First-principles data

crystal & symmetry & theory & result \\
\hline
BaTaN2 & P4/nmm & r²SCAN+rVV10 & volume per atom 16.9 Å³ per atom \\
Pt2InSb & Pmma & DFT (r2SCAN) & mass per unit volume 12.75 g cm⁻³; energy above the convex hull of competing phases -7 meV atom⁻¹; energy of cohesion 4.65 eV atom⁻¹; DOS at the Fermi level 0.33 per eV per atom \\
cesium gold oxide (CsAuO₂) & Cmcm & hybrid DFT (HSE06) & optical permittivity ε_opt 3.16; frequency of the lowest Γ-point optical mode 41 1/cm; frequency of the highest optical mode at the Γ point (LO–TO splitting included) 681 1/cm \\
gallium zirconium fluoride (GaZrF₇) & Cmme & hybrid DFT (HSE06) & calculated energy gap 7.81 eV \\